Calculated properties

tetragonal nickel selenide (Ni₄Se) [I4̄2m], at the lattice parameters of Pd₄Se by PBEsol+DMFT (remark: doubtful: a control may not isolate what it is meant to, or may not be quite as described) -> quasiparticle mass enhancement factor m*/mb 3.119